Simulation summary

| Crystal | Space group | Functional | n(Rh 4d) per atom summed over filled states | Occupied Rh 4d band center relative to the Fermi level [eV] | n(Zn 3d) per atom summed over filled states | Occupied Zn 3d band center relative to the Fermi level [eV] | n(Ga 4s) per atom summed over filled states | Occupied Ga 4s band center relative to the Fermi level [eV] |
|---|---|---|---|---|---|---|---|---|
| Rh$_{3}$ZnGa$_{2}$ | P4/mmm | DFT (r2SCAN) | 8.5 | -2.67 | 10 | -7.13 | 1.0 | -7.85 |